Computed values

Task: estimate the HSE06 ΔSCF on r2SCAN+rVV10 geometries result for a surface Hf atom (bonded to 7 O and H; 2.0 Å below the adsorbate-free surface's top heavy atom) beside intact adsorbed SiH3(NMe2) on OH-terminated m-HfO<sub>2</sub>(-111) (terminal OH: 2.3 nm⁻², bridging OH: 2.3 nm⁻²) (adsorption density 0.76 nm⁻²) (remark: its lab check passed, but had no case like this; its calibration, in a metal, may not carry over; less sure for a transition metal in a compound).
Answer: core-level Hf 4f7/2 binding energy (from the vacuum level of the adsorbate-free surface, calibrated to one measured line) 21.42 eV